Calculated properties

- alpha-quartz SiO$_{2}$, vacancy-P pair ($\mathrm{V_{Si}}$–$\mathrm{P_{Si}}$), minimum-energy configuration at every charge state: DD-r2SCAN (remark: the supercell may bias an open shell's anisotropy; depends on the cell's size; not checked against measurements) slope of the formation energy with tensile biaxial strain in the (001) plane (charge 0) -41 meV/%, slope of the formation energy with tensile strain under uniaxial stress along [100] (charge 0, minimum over orientations) -81 meV/%, slope of the formation energy with tensile strain under uniaxial stress along [100] (charge 0, maximum over orientations) 59 meV/%
- baddeleyite (ZrO$_{2}$), vacancy-La pair ($\mathrm{V_{O}}$–$\mathrm{La_{Zr}}$), minimum-energy configuration at every charge state: DD-r2SCAN (remark: the supercell may bias an open shell's anisotropy; not checked against measurements) slope of the formation energy with tensile biaxial strain in the (001) plane (charge 0) -136 meV/%, slope of the formation energy with tensile strain under uniaxial stress along [100] (charge 0) -37 meV/%
- tetragonal rutile SnO$_{2}$, Fe replacing Sn, minimum-energy configuration at every charge state: HSE (remark: the supercell may bias an open shell's anisotropy; not checked against measurements) slope of the formation energy with tensile biaxial strain in the (001) plane (charge +1, Fermi level at the valence band top) 126 meV/%, slope of the formation energy with tensile strain under uniaxial stress along [100] (charge +1, Fermi level at the valence band top) 26 meV/%
- α-Al$_{2}$O$_{3}$ (No. 167), Si-N pair ($\mathrm{Si_{Al}}$–$\mathrm{N_{O}}$), minimum-energy configuration at every charge state: r²SCAN (remark: the supercell may bias an open shell's anisotropy; not checked against measurements) slope of the formation energy with tensile biaxial strain in the (001) plane (charge +1, Fermi level at the valence band top) 85 meV/%, slope of the formation energy with tensile strain under uniaxial stress along [100] (charge +1, Fermi level at the valence band top, minimum over orientations) 14 meV/%, slope of the formation energy with tensile strain under uniaxial stress along [100] (charge +1, Fermi level at the valence band top, maximum over orientations) 44 meV/%